When the band of the torsion of OH bonded to Si (mixed with the bend of OH bonded to Hf; the higher in wavenumber of 2 such; one mode per cell) at the reacting site before the step O-Hf(C5H5)(OH)2* + H2O → O-Hf(OH)3* + CpH (earlier: HfCp(NMe2)3 binds at O-H and loses NMe2 as HNMe2, then H2O replaces the grafted group's NMe2 with OH, releasing HNMe2 (twice)) on α-cristobalite SiO2(101) surface with 4.9 single silanol groups per nm² (supercell cross-section 1.6 nm²) is calculated with rev-vdW-DF2 (remark: not checked against measurements), the infrared intensity (per cell, field normal to the surface) is 0.4 km/mol.
When the band of the rock of CH3 bonded to Al (mixed with the rock of CH3 bonded to Al and Ru; the lower in wavenumber of 2 such; one mode per cell) at the reacting site after the step AlMe3 → AlMe2* + Me* on (2×2)-O/Ru(0001), 0.25 ML in hcp hollow sites (supercell cross-section 1.0 nm²) is calculated with PBEsol (remark: not checked against measurements; the product may have lower forms), the infrared intensity (per cell, field normal to the surface) is 2.0 km/mol.
We ran r2SCAN+rVV10 on the band of the scissor of NH2 bonded to Si (4 modes per cell) at the reacting site before the step N-H* + Hf(NMe2)4 → N-Hf(NMe2)3* + HNMe2 on β-Si3N4(10-10) with NH2 and NH coverages of 4.5 and 4.5 nm⁻² (supercell cross-section 1.3 nm²) (remark: not checked against measurements) and found that its infrared intensity (per cell, field normal to the surface) is 85 km/mol.
When the band of the antisymmetric C-H stretch of CH3 bonded to N (mixed with the antisymmetric C-H stretch of CH3 bonded to C; the higher in wavenumber of 2 such; 6 modes per cell) at the reacting site after the step Hf(NEtMe)4 → Hf(NEtMe)3* + NEtMe* on adsorbate-free Si(100) with tilted dimers in a p(2×2) arrangement (supercell cross-section 1.2 nm²) is calculated with r2SCAN+rVV10 (remark: not checked against measurements; the product may have lower forms), the infrared intensity (per cell, field normal to the surface) is 12 km/mol.